Calculated properties

Within PBEsol, tetragonal lead titanium tin oxide PbTi₂SnO₆ [P4/mmm] (remark: doubtful) is found to have an electron effective mass of 0.65 electron masses.
HfNiGe [F-43m] (on the lattice of HfNiSn) was studied in PBEsol, where its shear modulus (Hill average) equals 64.32 GPa, its Young's modulus (Hill average) equals 155.0 GPa, its elastic constant C11 equals 164.5 GPa, its elastic constant C12 equals 49.20 GPa and its elastic constant C44 equals 69.18 GPa.
Within PBEsol, orthorhombic ordered TiPtGe₀.₅Si₀.₅ [Pmn2₁] (ε_[010] = +0.5%, uniaxial) is found to have an energy relative to the unstrained cell of 0.192 meV/atom and a uniaxial stress, positive in tension of 0.964 GPa.
Within LDA, ScAlN2 [I41/amd] (at 9 GPa) (remark: doubtful: it includes the strain energy of another functional's geometry) is found to have an enthalpy relative to the P4/mmm structure of -57.02 meV/atom.